Ir₃Sn₂Pb (R32) was studied in PET-OMAD-S (machine-learned potential), where its formation energy from the elements equals -0.04 eV/atom.
defect chalcopyrite CdGa₂Se₄ was studied in GGA-PBEsol, where its mass per unit volume equals 5.334 g cm⁻³, its mean NN distance equals 2.452 Å, its length of lattice vector a equals 5.725 Å, its c equals 10.78 Å and its avg. NN distance at the Cd site (4 neighbors) equals 2.633 Å. Measurements on it find a density of 5.34 g/cm³ (thiogallate type (defect chalcopyrite)) and a = 5.73, c = 10.7 Å (defect chalcopyrite, 298 K).
Within r²SCAN, InO (I4/mmm) (at 8 GPa) is found to have a volume strain εV of -6.818 %.
Mg₂ScPd₂ (C2/m) (+1.6% uniaxial strain along [001], other dimensions held) was studied in HSE, where its lowest q = 0 optical phonon frequency ν_opt (minus sign if imaginary) equals 80.13 cm^-1.
Within WC, ordered Sr₀.₇₅Ca₀.₂₅O (Pm3̄m) (+0.5% uniaxial strain along [001]) is found to have a computed band gap of 3.23 eV.
Within DFT-LDA, BaMgAgGe₂ (I4̄m2) (remark: doubtful: it includes the strain energy of another functional's geometry) is found to have a formation energy from the elements of -0.47 eV/atom.
ordered CdS₀.₈Te₀.₂ (P3m1) was studied in GGA-PBEsol, where its arithmetic mean of the Voigt and Reuss shear moduli equals 15.48 GPa, its Young's modulus (Voigt–Reuss–Hill average) equals 42.49 GPa, its C11 equals 77.39 GPa, its C12 equals 47.34 GPa, its C13 equals 40.31 GPa and its C33 equals 87.47 GPa.
CdZnS2 (R3m) was studied in r²SCAN, where its lowest q = 0 optical phonon frequency ν_opt (minus sign if imaginary) equals 34.18 cm^-1.
CrNi₂ (Cmcm) was studied in HSE, where its computed band gap equals 0.00 eV.
Within HSE, ordered Sc₀.₇₅Al₀.₂₅N (C2/m) is found to have a computed band gap of 1.36 eV.
Within r2SCAN+D3(BJ), In₆Te₃SeS₂ (P1) is found to have a formation energy from the elements of -0.54 eV/atom.
MgLaMn₂Al (I4̄m2) was studied in HSE (remark: doubtful: it relaxed to a cell whose proportions differ from the given one's by over 8%), where its total magnetic moment per atom equals 1.77 Bohr magnetons per atom.
Within HSE, AlB4P3As2 (R3m) (at 6 GPa) is found to have a computed band gap of 0.73 eV.
YLuZnIn (I4/mmm) was studied in r²SCAN, where its cell volume per atom equals 23.6 Å³ per atom.
ZrAgGa₂ (P4/mmm) was studied in r²SCAN, where its cell volume per atom equals 17.5 Å³ per atom.
Within PET-OMat-S (machine-learned potential), RbCdP (P6₃/mmc) is found to have an arithmetic mean of the Voigt and Reuss shear moduli of 18.34 GPa, a Young's modulus (Voigt–Reuss–Hill average) of 44.90 GPa, a C11 of 77.29 GPa, a C12 of 24.20 GPa, a C13 of 7.49 GPa and a C33 of 35.28 GPa.
Au₃TaSe₄ (P4̄3m) was studied in PET-MAD-S 1.6 (machine-learned potential) (remark: without LO-TO splitting), where its highest-frequency Γ mode without LO–TO splitting equals 256 cm^-1.
PtAg₂Zn₃ (P4/mmm) was studied in r²SCAN, where its cell volume per atom equals 15.1 Å³ per atom.
TiIn₆ (Fm3̄m) (on the lattice of ZrIn6) was studied in r²SCAN (remark: doubtful), where its total magnetic moment per atom equals 0.06 Bohr magnetons per atom.
Within PBE0, InGaAlBAs4 (I-4) (on the lattice of InGaAlBP4) is found to have a computed smallest valence-to-conduction band gap at the same k-point of 2.089 eV.
W₂Ge₃ (I4/mmm) was studied in DFT-LDA, where its formation energy from the elements equals 0.13 eV/atom.
Within r²SCAN, Cu3CdZn2S6 (P3m1) is found to have a DOS within ~0.4 eV of EF of 0.530 states/eV per atom.
Cd₄HgS₄Te (Imm2) (-1% biaxial strain in the (001) plane) was studied in HSE (remark: without LO-TO splitting), where its highest-frequency Γ mode without LO–TO splitting equals 281 cm^-1.
Zn₂SnSiN₄ (I4̄) (+1% biaxial strain in the (001) plane) was studied in GGA-PBEsol (remark: without LO-TO splitting), where its highest-frequency Γ mode without LO–TO splitting equals 770 cm^-1.
F (R-3m) (at 6 GPa) was studied in HSE06+D3 (remark: without LO-TO splitting), where its highest-frequency Γ mode without LO–TO splitting equals 1115 cm^-1.
CsIn2ClBr2 (I4/mmm) was studied in r²SCAN (remark: without LO-TO splitting), where its highest-frequency Γ mode without LO–TO splitting equals 131 cm^-1.
SrO₄Br₂ (Ccce) was studied in rVV10, where its cell volume per atom equals 17.4 Å³ per atom.
MgGeAs2 (I-42d) was studied in r²SCAN, where its formation energy from the elements equals -0.37 eV/atom.
ordered Mg₀.₇₅Zn₀.₂₅O (Pm3̄m) was studied in PBEsol+D3, where its formation energy from the elements equals -2.49 eV/atom.
Ca2MoCuN2 (Pmmm) was studied in GGA-PBEsol (remark: doubtful: it relaxed to a cell whose proportions differ from the given one's by over 8%), where its formation energy from the elements equals -0.31 eV/atom.
GaAlTe₃ (Cmc2₁) was studied in vdW-DF2, where its formation energy from the elements equals -0.35 eV/atom.
MgZn₃Ge₄As₈ (P1) (on the lattice of MgZn3Si4As8) was studied in GGA-PBEsol (remark: without LO-TO splitting), where its highest-frequency Γ mode without LO–TO splitting equals 332 cm^-1.